First-principles data

r2SCAN meta-GGA predicts that an excess Co atom in non-crystalline AlN (charge state +3, ground-state site in each structural model, averaged over models) (remark: this method missed its lab check; a learned potential made the glass; an electronic state is unsure; charge or spin leaves the guest in some cells) has a separation of the cobalt atom from its closest neighbor of 1.85 angstrom. r2SCAN meta-GGA predicts that an excess Co atom in non-crystalline ZrSiO4 (charge state +2, ground-state site in each structural model, averaged over models) (remark: this method missed its lab check; a learned potential made the glass) has a separation of the cobalt atom from its closest neighbor of 1.88 angstrom. r2SCAN meta-GGA predicts that Co substituting for C at the Lomer dislocation in C (Fd-3m, #227) (Burgers vector 1/2⟨110⟩, line along ⟨110⟩, glide plane (001), core structure: 5/7 ring, one defect per 10.1 Å of line) (remark: the crystal between the cell's cores is strongly sheared) has a dNN(Co), bulk, q = 0 of 1.73 angstrom, a Löwdin charge of Co in the bulk, charge state 0 of 0.88 e, a local magnetic moment of Co in the bulk host, charge state 0 (Hirshfeld partitioning) of 0.50 μ_B and a defect-induced volume change upon relaxation in the bulk, charge 0 of 7.9 Å³. r2SCAN meta-GGA gives an interstitial Co atom in a-SiOₓ (x = 1.5) (charge state -1, ground-state site in each structural model, averaged over models) (remark: this method missed its lab check; the glass is a bond-switching model) a separation of the cobalt atom from its closest neighbor of 2.08 angstrom. r2SCAN meta-GGA predicts that an excess Co atom in non-crystalline Y2O3 (charge state 0, ground-state site in each structural model, averaged over models) (remark: this method missed its lab check; a learned potential made the glass) has a separation of the cobalt atom from its closest neighbor of 1.84 angstrom.